Computed values

rVV10 gives a sheet of SnH₂F₂ in P2₁, #4 (2-layer stack) an electron affinity of 2.14 eV.
HSE06 predicts that a neutral arsenic vacancy (next to 3 Ni) in CuNiSr₂As₂ in P6̄m2, #187 (24-atom supercell) (remark: doubtful) has a density of states within about 0.4 eV of the Fermi level of 0.262 states/eV per atom.